First-principles data

Compound	Symmetry	Case	Functional	Result
YRu2GeAs	I4mm	-	GGA-PBEsol	volume 17.2 Å³/atom
scandium(III) telluride (Sc2Te3)	R-3c	-	r²SCAN	hole mass (harmonic mean over directions) 0.187 m_e
Hf6NiSb2	P-62m	on the lattice of Hf6NiGa2	HSE12s	theoretical band gap 0.00 eV
Hf2ZnN	R-3m	-2.4% biaxial strain in the (0001) plane	PET-OMat-S (machine-learned potential)	volume 15.2 Å³/atom